Simulation summary

When Fr2AgBiBr2Cl4 (I4/mmm) is calculated with r2SCAN+D4, the average volume per atom is 33.2 Å³ per atom.
When orthorhombic Nb5W (Cmmm) is calculated with HSE06, the average volume per atom is 17.4 Å³ per atom.
We ran HSE06 on rhombohedral InBNP (R3m) and found that its average volume per atom is 13.8 Å³ per atom.
When triclinic Sn3PtS4Se2Te2 (P1) is calculated with HSE06+D3(BJ), the average volume per atom is 23.3 Å³ per atom.
When La3Cd2 (I4/mmm) is calculated with HSE06, the average volume per atom is 32.5 Å³ per atom.
When Ga2AlN3 (I-4m2) is calculated with WC, the average volume per atom is 11.2 Å³ per atom.
When orthorhombic Zr3Mo (Cmmm) is calculated with r2SCAN+D3(BJ)-ATM, the average volume per atom is 20.5 Å³ per atom.
We ran MS0 on cubic Nb2TiMo (Fm-3m) and found that its average volume per atom is 16.8 Å³ per atom.